Computed values

compound & system & theory & remark & result \\
\hline
amorphous InGaZnO$_4$ (a-InGaZnO$_4$) & O atom (neighbours Ga at 1.85 Å (which has 4 O), Ga at 1.86 Å (3 O), Zn at 1.98 Å (4 O); 2.42 Å from the defect) at an O vacancy (charge +1; the missing O was bonded to 2 Ga and 2 Zn; nearest metals Ga at 1.6 Å, Zn at 1.9 Å, Zn at 2.4 Å, Ga at 2.4 Å and Zn at 3.5 Å) & HSE06 on r²SCAN geometries & a learned potential made the glass; this form is never the stable one in HSE06 & integrated s spin density within the atom's PAW sphere 0.005 electrons; α minus β p-electron population in the atom's PAW sphere 0.050 electrons \\
amorphous In-Ga-Zn oxide (In:Ga:Zn = 1:3:6) & In atom (neighbours O at 2.13, 2.13, 2.15, 2.16, 2.23 and 2.27 Å; nearest metal Zn at 3.07 Å; 3.29 Å from the defect) at an O vacancy holding one H (charge 0; as H on metal; the missing O was bonded to 1 Ga and 3 Zn; nearest metals Ga at 1.8 Å, Zn at 2.0 Å, Zn at 2.0 Å, Zn at 2.6 Å and In at 3.3 Å) & HSE06 on r²SCAN geometries & a learned potential made the glass; this form is never the stable one in HSE06 & integrated s spin density within the atom's PAW sphere 0.001 electrons; α minus β p-electron population in the atom's PAW sphere 0.001 electrons; d spin density integrated over the atom's PAW sphere 0.001 electrons \\